DFT results

crystal  space group  method  result
tetragonal Sr-Rh-Pd-Ga compound Sr2Rh3PdGa4  P-4m2  r2SCAN  number of electrons in occupied 4d states per Rh atom 8.6; DOS-weighted average of E − EF over occupied Rh 4d states -2.35 eV; number of electrons in occupied 4d states per Pd atom 9.3; DOS-weighted average of E − EF over occupied Pd 4d states -3.52 eV; number of electrons in occupied 4s states per Ga atom 1.3; DOS-weighted average of E − EF over occupied Ga 4s states -6.69 eV
β-PbO2  P42/mnm  r2SCAN  number of electrons in occupied 6s states per Pb atom 0.9; DOS-weighted average of E − EF over occupied Pb 6s states -6.81 eV; number of electrons in occupied 6p states per Pb atom 0.9; DOS-weighted average of E − EF over occupied Pb 6p states -3.05 eV; number of electrons in occupied 2p states per O atom 4.9; DOS-weighted average of E − EF over occupied O 2p states -1.79 eV
monoclinic SnGe2S6  C2/c  r²SCAN+rVV10  number of electrons in occupied 3p states per S atom 4.5; barycentre of the filled part of the S 3p band referenced to the valence band edge Ev -2.18 eV
hexagonal ZrPo  P63/mmc  r2SCAN  number of electrons in occupied 4d states per Zr atom 3.3; DOS-weighted average of E − EF over occupied Zr 4d states -2.29 eV; number of electrons in occupied 6p states per Po atom 4.2; DOS-weighted average of E − EF over occupied Po 6p states -4.32 eV
triclinic C3H8Cl5N2NaO2Os  P-1  r²SCAN+rVV10  number of electrons in occupied 5d states per Os atom 6.0; barycentre of the filled part of the Os 5d band referenced to the valence band edge Ev -3.28 eV; number of electrons in occupied 2p states per C atom 2.8; barycentre of the filled part of the C 2p band referenced to the valence band edge Ev -5.55 eV; number of electrons in occupied 2p states per O atom 5.0; barycentre of the filled part of the O 2p band referenced to the valence band edge Ev -5.15 eV
orthorhombic Na2ZnPo2  Ibam  r²SCAN+rVV10  number of electrons in occupied 3d states per Zn atom 10; barycentre of the filled part of the Zn 3d band referenced to the valence band edge Ev -6.93 eV; number of electrons in occupied 6p states per Po atom 5.1; barycentre of the filled part of the Po 6p band referenced to the valence band edge Ev -1.58 eV
monoclinic RbBa2P5O15  Pc  r2SCAN  number of electrons in occupied 2p states per O atom 5.1; barycentre of the filled part of the O 2p band referenced to the valence band edge Ev -2.63 eV
Gd3UO4Cl4  Pmm2  r²SCAN+U  number of electrons in occupied 5f states per U atom 3.2; barycentre of the filled part of the U 5f band referenced to the valence band edge Ev -0.28 eV; number of electrons in occupied 2p states per O atom 4.8; barycentre of the filled part of the O 2p band referenced to the valence band edge Ev -5.06 eV; number of electrons in occupied 3p states per Cl atom 5.4; barycentre of the filled part of the Cl 3p band referenced to the valence band edge Ev -5.60 eV